Simulation summary

According to DFT (r2SCAN), Sc2HfO5 (space group Cmcm, No. 63) has a density of 5.40 g cm⁻³, an E_hull (compound itself excluded from the hull) of 17 meV per atom and an atomisation energy per atom of 7.40 eV/atom. At the DFT (r2SCAN) level, Sc3O4 (space group Fd-3m, No. 227) shows a density of 3.81 g cm⁻³, an E_hull (compound itself excluded from the hull) of 107 meV per atom, an atomisation energy per atom of 6.92 eV/atom and a DOS(E_F) of 0.48 per eV per atom. At the DFT (r2SCAN) level, Ta2MoCN2 (space group Amm2, No. 38) shows a density of 12.94 g cm⁻³, an E_hull (compound itself excluded from the hull) of 28 meV per atom, an atomisation energy per atom of 7.39 eV/atom and a DOS(E_F) of 0.11 per eV per atom. At the DFT (r2SCAN) level, CuAl4 (space group I4/mmm, No. 139) shows a density of 3.84 g cm⁻³, an E_hull (compound itself excluded from the hull) of 55 meV per atom, an atomisation energy per atom of 3.72 eV/atom and a DOS(E_F) of 0.34 per eV per atom.